monoclinic HfO$_2$ (P2$_1$/c), N–Ti complex (N$_{i}$–Ti$_{Hf}$), charge +2, C1 symmetry, local vibrational mode: the 2nd highest of 2, an asymmetric O-N-O stretch by DFT-r2SCAN (remark: its lab check passed, but had no case like this) => ω$_{harm}$ 932 cm⁻¹, harmonic wavenumber after ¹⁴N → ¹⁵N isotopic substitution at the defect N atom 913 cm⁻¹
CuAl$_2$ intermetallic (I4/mcm), iridium atoms randomly occupying copper lattice sites, defect-to-lattice-site ratio 2.9:100, corresponding to 9% of the copper positions by LDA on PBEsol geometries => N(E$_F$) 0.34 states/(eV atom)
the reaction Ru(CO)4* → Ru(CO)3* + CO* on Al/Ru-terminated RuAl(110) by rev-vdW-DF2 (remark: this method missed its lab check; a bond is so stretched that an adsorbate may be little more than its pieces; a ligand is bound by another atom than usual; the barrier may be far too high, as the path may not begin at the reactant's lowest pose; it probably has a faster way to split; the saddle is mainly another motion than the bond's breaking; further bonds break past the saddle) => reaction barrier measured from the adsorbed reactant 0.67 eV
Hf–O bond cleavage of the Hf(OH)$_3$–OAl(OH)$_2$(H$_2$O) cluster (a doped/mixed HfO$_2$ model) by HF$_2$⁻ in water, plus 3 explicit H2O, etchant conc. 1 M, route beginning with attachment of the incoming group to the metal by ωB97M-V/SMD//B3LYP-D4 (remark: this method missed its lab check; includes the metal's uptake of water; the metal may hold too few waters; forms with a further bridge, which can be much lower, were left out) => TS2 electronic energy referenced to the free reactants (Hf-F bond-forming step) -172.0 kJ mol⁻¹, ΔE(TS3, Hf–O cleavage) relative to isolated reactants -192.6 kJ mol⁻¹
Tl-substituted diamond (Fd-3m, Tl/(Tl+C) = 1.56%, Tl content 2.8×10²¹ cm⁻³), periodic dopants in charge state q = 0, undoped lattice parameters from r2SCAN, w/o SOC by TASK on r²SCAN geometries (remark: not checked against measurements; the valence band edge is ill-defined) => calculated centroid of the second-lowest majority-spin impurity band in the band gap, measured from the valence band maximum 0.80 eV, calculated bottom of the second-lowest in-gap impurity band in the majority-spin channel, referenced to the valence band maximum 0.61 eV, calculated E$_{max}$ of the second-lowest majority-spin gap-state band above the VB edge 1.16 eV, occupancy of the second-lowest majority-spin band of impurity states in the forbidden gap 99 %, Tl site projection of the second-lowest spin-majority in-gap defect band 24 %, fraction of the second-lowest majority-spin in-gap impurity band localized on the neighbors of Tl 35 %
decomposition of surface-bound MoI$_4$ to surface-bound MoI$_3$ and I on Mo(110) with 3.6 coadsorbed C$_2$H$_5$ per nm², slab cell with a surface area of 1.12 nm² by harmonic transition-state theory on optB88-vdW//rev-vdW-DF2 (remark: the same calculation in rev-vdW-DF2 missed its lab check on clean surfaces' barriers; an adsorbed state may be short-lived; it may split as it lands; the barrier may be too high, as the path starts above the reactants' lowest state; the saddle has no imaginary mode on a rigid slab; the layer rearranges into a higher form than its reference, and a lower one may exist; may be too fast, as any rise to the separated fragments isn't counted) => log10 of the forward rate constant in s⁻¹ at 200 °C 10.3, log10 of the forward rate constant in s⁻¹ at 300 °C 10.7, log10 of the forward rate constant in s⁻¹ at 400 °C 11.0
clean Cu(100), surface Cu atom (bonded to 8 Cu, and to O of the adsorbate; 0.1 Å above the adsorbate-free surface's top heavy atom) beside intact adsorbed H2O, surface coverage 0.99 nm⁻² by PBEsol ΔSCF on r²SCAN+rVV10 geometries => Cu 2p3/2 core-level binding energy relative to E$_F$ (calibrated against one experimental peak) 932.33 eV, Cu 2p3/2 chemical shift referenced to the substrate's own Cu 2p3/2 line -0.48 eV
bare β-Si3N4(10-10), C atom (in a molecule with no bond to the surface; bonded to 3 H and Ga; C-Ga 1.92 Å) of intact adsorbed GaMe3, coverage 0.76 per nm² by PBEsol ΔSCF on r²SCAN+rVV10 geometries (remark: its lab check passed, but had no case like this; partly dissociated, with a bond stretched by over 18%; at best metastable, as a reacted form is lower; less sure, as electrons probably drifted into a level that the hole pulls down; a charge-transfer final state, so the main line may lie higher) => C 1s core-level binding energy (CLBE, from the surface's pre-adsorption vacuum level, aligned to one measured peak) 291.79 eV
(101) face of α-cristobalite (SiO$_2$) bearing 4.9 single silanols (≡Si–OH) per square nanometre, reaction Zn-O-H* + InMe3 → Zn-O-InMe2* + CH4 (next cycle's ligand exchange; following O-H* + ZnMe2 → O-ZnMe* + CH4 and then O-ZnMe* + H2O → O-Zn(OH)* + CH4; the grafted Zn is bonded to one O and one OH of the surface), A$_{cell}$ = 1.63 nm² by HSE06-D3(BJ)//r²SCAN+rVV10 (remark: r2SCAN+rVV10 missed its lab check on barriers; a lower path may exist; other bonds change too) => backward activation energy from the adsorbed product complex 1.61 eV
oxygen vacancy near the a-HfO$_2$/a-Al$_2$O$_3$ interface, 4.1 Å deep in the a-HfO$_2$ layer measured from interface 1, bonded to 3 Hf by DFT-HSE06 (remark: one site in one model; the glass itself may hold the carrier; this method missed its lab check) => unrelaxed trap level (0 → -1, initial-state geometry) above the valence band top of amorphous HfO$_2$ 5.65 eV, E$_{relax}$ after vertical transition (0 → -1) 0.70 eV, unrelaxed trap level (-1 → 0, initial-state geometry) above the valence band top of amorphous HfO$_2$ 4.00 eV, E$_{relax}$ after vertical transition (-1 → 0) 0.95 eV, mass-weighted atomic displacement on charge capture or emission, ΔQ (0/-1) 3.7 amu^½ Å
one adsorbed Pt atom on an W(100) substrate by DFT-PBEsol (remark: the same calculation in r2SCAN+rVV10 missed its lab check on barriers) => adatom migration barrier for hopping in the most favourable direction 1.021 eV, hopping diffusion barrier E$_{hop}$ along the next-easiest direction after the easiest 1.063 eV, activation barrier for atomic exchange between the adatom and the surface layer 1.234 eV
(CH3)3SiN(CH3)2 adsorbed on bare Ru(10$\bar{1}$0), coverage 1.09 per nm², reacted: split into SiC4H12N (on Ru) and CH3 (on Ru), 1 Si-C bond opened by vdW-DF2 (remark: the same calculation in r2SCAN+rVV10 missed its lab check; other products may be lower) => reactive adsorption energy from the gas (negative if exothermic) -1.52 eV
the reaction SiH3Cl* → SiH3* + Cl* on Si-terminated IrSi(011) (axes b < a < c) precovered with 7.6 Si per nm², 1.57 nm² cell by RPBE//rev-vdW-DF2 (remark: not checked against measurements; the surface itself rearranges) => energy of reaction with all species adsorbed separately -0.95 eV
zirconium carbide (ZrC) (Fm$\bar{3}$m), Ge solute, Δμ$_i$ ≤ 0 and vacancy E$_f$ ≥ 0 as the only bounds on the rich limits, no limits from other compounds by optB86b-vdW on r²SCAN geometries (remark: the same calculation in r2SCAN missed its lab check; this route is in doubt) => activation energy for Zr-vacancy-mediated diffusion at equilibrium under Zr-rich conditions, referenced to the most stable site 13.86 eV, Q (V_Zr mechanism, equilibrium, C-rich, from the most stable site) 10.30 eV
Be-substituted Zn$_{0.67}$Mg$_{0.33}$O in the zinc blende structure, with a Be cation site fraction of 4.17%, no applied stress, one SQS realization with cell contents Zn$_{30}$Mg$_{16}$Be$_2$O$_{48}$ by HSE06 on r²SCAN+rVV10 geometries (remark: not checked against measurements) => energy difference from the wurtzite phase, E − E$_{wurtzite}$ 29.9 meV per formula unit
Ta(NtBu)(NEt2)3 adsorbed on Si0.5Ge0.5(100), with OH on each dimer's Si and H on its Ge, on alternate sides of the row, coverage 0.41 per nm², intact by rev-vdW-DF2//r²SCAN+rVV10 (remark: not checked against measurements; one random arrangement of the alloy) => adsorbate binding energy E$_b$ (more negative = stronger binding) -1.04 eV
the gas-phase protolysis Rh(EtCp)(cod) + CH3OH → Rh(CH3O)(cod) + EtCpH, EtCpH: 1-ethylcyclopentadiene, cod: 1,5-cyclooctadiene by PBE0-D3(BJ)//ωB97X-D3(BJ) (remark: the same calculation in ωB97M-V missed its lab check on activation energies; the saddle lies below the separated products) => enthalpy of the singlet transition state relative to the separated reactants at 298 K 99.7 kJ mol⁻¹
SiC (P6$_3$mc), Si substituting for C at the Si-core 30° basal Shockley partial dislocation, 4H polytype, Burgers vector 1/3⟨1-100⟩, line along ⟨11-20⟩, glide plane (0001), core structure: glide set, with its core atoms paired along the line, one defect per 12.3 Å of line by DFT-r2SCAN (remark: this method missed its lab check in Si) => defect–dislocation interaction energy, attraction counted as positive, Fermi energy 0.44 eV above the valence band edge 1.41 eV, defect–dislocation interaction energy, attraction counted as positive, Fermi energy 2.44 eV above the valence band edge 1.41 eV
bare GaN(10$\bar{1}$0) surface, band of the Mo-O stretch of O bonded to Ga and Mo (one mode per cell) at the reacting site after the step MoO2Cl2 → MoO2Cl* + Cl*, 1.0 nm² per periodic cell by r²SCAN+rVV10 (remark: the product may have lower forms) => bond length averaged over the stretching bonds 1.782 Å, longitudinal Cartesian force constant between the bonded atoms 28.9 eV/Å²
cobalt silicide (CoSi$_2$) (Fm$\bar{3}$m), In-on-Co substitution by DFT-r2SCAN (remark: not checked against measurements) => heat of solution of indium (references: bulk In and bulk Co) 3.97 eV
gas-phase reaction between Ta(CH$_3$)$_3$Cl$_2$ and GeH$_2$ yielding the insertion product Ta(GeH$_2$Cl)(CH$_3$)$_3$Cl by ωB97X-D3(BJ) (remark: the bond is only partly broken in the product) => Ta Hirshfeld charge (product) 0.54 e, Ge Hirshfeld charge (product) 0.23 e
theta-Al$_2$O$_3$, F-on-O substitution, oxygen site having 3 aluminum neighbours, mean distance 1.79 Å, excess of spin-up over spin-down worth 0 μB at charge +1 and 1 μB at charge 0, charge +1 relaxed to a metastable form by DFT-HSE06 (remark: one charge is never the lowest (negative U); such values missed their lab check) => Franck–Condon energy E$_{FC}$ in final charge state +1, from the ground-state geometry of initial charge state 0 2.72 eV, Huang-Rhys parameter for charge state +1, from the relaxed geometry of charge state 0 56, effective mode energy in charge state +1, one-dimensional +1/0 configuration coordinate 44 meV, effective mode energy in charge state 0, one-dimensional +1/0 configuration coordinate 54 meV, PL FWHM (0 K, hole capture, initial charge 0) 0.89 eV
the reaction ScCp2Cl* → Sc(cyclo[CCHCHCHCH])CpCl* + H* on Sc/Si-terminated ScSi(010) (axes c < a < b) by rev-vdW-DF2 (remark: this method puts whole depositions too far uphill) => energy of reaction with all species adsorbed separately -0.56 eV
Ge(100)-(2×1), with one H on each dimer atom, band of the antisymmetric Si-C stretch of CH3 bonded to Si (mixed with the rock of CH3 bonded to Si; 2 modes per cell) at the reacting site after the step Ge-H* + SiMe3(NMe2) → Ge-SiMe3* + HNMe2, 1.3 nm² cell by r²SCAN+rVV10 (remark: the product may have lower forms) => intensity-weighted mean harmonic frequency 696 cm⁻¹, harmonic band position after H → D exchange 546 cm⁻¹